Ca4Pd3Zn (Pmm2) by DFT-r2SCAN -> unscreened Drude plasma energy 3.73 eV, minimum principal-axis bare plasma energy ħω_p,min 3.13 eV, lowest plasmon frequency 6.89 eV, plasmonic figure of merit −ε′/ε″ at 633 nm 0.52, solar energy absorption of an opaque layer 39 %, T_vis of a 10 nm film 39 %
Mg3AuZn (Imma) by DFT-r2SCAN -> first-neighbor distance r(Mg–Au) 2.72 Å, first-neighbor distance r(Mg–Zn) 2.75 Å